{"formula": "CdCa₉O₁₀", "sg": "C2/m", "case": "interstitial hydrogen", "xc": "r2SCAN with HSE06 band edges", "zero-phonon line for hole capture in charge state -1 [eV]": 3.42, "Franck–Condon relaxation energy on hole trapping by the -1 charge state [eV]": 1.92, "photoluminescence peak energy for radiative recombination of a valence-band hole with the defect in charge state -1 [eV]": 1.50, "luminescence band width at room temperature for capture of a hole by the defect with charge -1 [eV]": 0.80}
{"formula": "Sb₂TeSe₅ (100) surface", "sg": "Cmcm", "case": "terminated by half a layer of Sb₂TeSe₅ over Sb₂TeSe₅", "xc": "r2SCAN+rVV10", "outward relaxation of surface Sb atoms relative to the slab center [Å]": 0.17, "outward relaxation of surface Te atoms relative to the slab center [Å]": 0.11}
{"formula": "Sc₂NdNa₃Te₆", "sg": "C2/m", "xc": "r2SCAN+rVV10", "ΔHf [eV/atom]": -1.45}
{"formula": "carborundum", "case": "hafnium interstitial migration, 4H, q=+4", "xc": "RPA+ on r2SCAN's orbitals", "remark": "this method missed its lab check", "hopping barrier within the (0 0 1) plane [eV]": 2.14}
{"formula": "GaIn₃Rh₄ (001) surface", "sg": "P4/mmm", "case": "terminated by half a layer of In over Rh and In", "xc": "r2SCAN", "vacuum work function [eV]": 3.87}
{"formula": "tetragonal SrHfO3", "sg": "I4/mcm", "case": "Li on Sr's site", "xc": "r2SCAN with HSE06 band edges", "remark": "The perfect crystal gains by a distortion that a defect or a carrier set off in another calculation, so it is probably unstable at 0 K, and these numbers are for the undistorted form", "ZPL (e⁻ capture at q = 0) [eV]": 4.77, "Franck–Condon relaxation energy on electron trapping by the 0 charge state [eV]": 1.11, "average phonon energy ⟨ħω⟩ for electron trapping at a defect of charge 0 [meV]": 53, "lower bound on the electron–phonon coupling strength (Huang–Rhys S) for electron capture at defect charge 0": 21.0, "classical electron capture barrier for charge state 0 [eV]": 3.01, "luminescence band maximum for radiative capture of an electron by the defect with charge 0 [eV]": 3.66}
{"formula": "CsYCdSe3", "sg": "Cmcm", "case": "F on Se's site, site 8f at 0 0.38 0.54", "xc": "r2SCAN+rVV10 with HSE06 band edges", "remark": "further charges may be stable", "luminescence band width at room temperature for capture of a hole by the defect with charge -1 [eV]": 0.49}
{"formula": "AlGa₃N₄", "sg": "Pm", "case": "silicon dopant on an aluminum site, at the chemical potential limit most favorable to the defect", "xc": "r2SCAN with HSE06 band edges", "E_form (EF at midgap) [eV]": -0.36}